Computed values

crystal  symmetry  case  method  energy difference ΔE with respect to the unstrained lattice [meV per atom]  mean in-plane stress σ<sub>∥</sub> (positive = tensile) [GPa]
orthorhombic Sb<sub>2</sub>Se<sub>3</sub>  #62  -2% biaxial strain in the (100) plane  PET-OMat-S+D3(BJ) (machine-learned potential)  5.117  -1.623
SnZnKRb  #11  +2.4% biaxial strain in the (001) plane  HSE  1.867  0.324